Crystal & System & Theory & Shortest C(adsorbate)-Rh(surface) bond length [Å] \\
\hline
benzene adsorbed on bare Rh(111) & intact molecule, surface coverage 1.01 nm^-2 & vdW-DF2 & 2.30 \\